1. amorphous oxide of Ga and Zn in the atomic ratio 1:1, Ga atom (bonded to 4 O; 3.32 Å from the defect) at an O vacancy holding one H (charge +1; as H on metal; the missing O was bonded to 2 Ga and 1 Zn; nearest metals Ga at 1.8 Å, Ga at 2.7 Å, Zn at 3.0 Å, Zn at 3.5 Å and Ga at 3.6 Å): r2SCAN (remark: such values missed their lab check; a learned potential made the glass) quadrupole interaction constant C_Q of the ⁷¹Ga nucleus 26.7 MHz, η_Q 0.67
2. amorphous Ga2O3 (a-Ga2O3), Ga atom (neighbours O at 1.83, 1.87 and 1.87 Å; H at 1.69 Å; nearest metal Ga at 2.99 Å; 1.69 Å from the defect) at an O vacancy holding one H (charge +1; as H on metal; the missing O was bonded to 3 Ga; nearest metals Ga at 1.7 Å, Ga at 1.9 Å, Ga at 2.8 Å, Ga at 2.9 Å and Ga at 3.2 Å): HSE06 on r2SCAN geometries (remark: such values missed their lab check; a learned potential made the glass; the sign means little, as η is near 1) quadrupole interaction constant C_Q of the ⁷¹Ga nucleus -11.0 MHz, η_Q 0.97
3. amorphous phase of In-Ga-Zn-O with 3:2:1 cation stoichiometry, Ga atom (bonded to 5 O; 3.60 Å from the defect) at an O vacancy holding two H (charge 0; as two H on metals; the missing O was bonded to 2 In and 1 Ga; nearest metals Ga at 2.0 Å, In at 2.0 Å, In at 2.2 Å, Ga at 3.2 Å and Ga at 3.4 Å): HSE06 on r2SCAN geometries (remark: such values missed their lab check; a learned potential made the glass) quadrupole interaction constant C_Q of the ⁷¹Ga nucleus 18.0 MHz
4. amorphous oxide of Ga and Zn in the atomic ratio 5:1, Ga atom (bonded to 5 O at 1.92 to 1.97 Å), undefected host, quenched structure no. 4: LAK on r2SCAN geometries (remark: such values missed their lab check; a learned potential made the glass) quadrupole interaction constant C_Q of the ⁷¹Ga nucleus 22.4 MHz